Computed values

Q: What does rVV10 give for C2H7N3O2 in P-1 (1 GPa)?
A: The average electron effective mass is 3.10 m_e.

Q: What does HSE06 hybrid DFT give for ScPtAuCu intermetallic in Pmmm (under biaxial strain of +2.25% in the (001) plane)?
A: The calculated band gap is 0.00 eV.

Q: What does vdW-DF2 give for IrSn8 in P-62m?
A: The electronic density of states near the Fermi level (within about 0.2 eV) is 0.645 states/eV per atom.

Q: What does DFT (PBEsol) give for CrMn2Fe intermetallic in Fm-3m (remark: doubtful)?
A: The formation energy per atom is 0.03 eV atom⁻¹.

Task: estimate the SCAN+rVV10 result for lanthanum vanadium manganese phosphide (LaVMnP2) in I-4m2 (remark: doubtful).
Answer: magnetic moment 0.26 Bohr magnetons per atom

Task: estimate the PBEsol+DMFT result for niobium chromium carbide (NbCr3C4) in Pm-3m (-3% biaxial (001) strain at constant perpendicular cell length).
Answer: calculated band gap 0.00 eV

Task: estimate the DFT (PBEsol) result for CrCo2 intermetallic in Cm (4 GPa).
Answer: magnetic moment 0.12 Bohr magnetons per atom

Q: What does r2SCAN meta-GGA give for orthorhombic LaO4Ta (+0.75% [001]/[100] shear strain)?
A: The average electron effective mass is 1.52 m_e.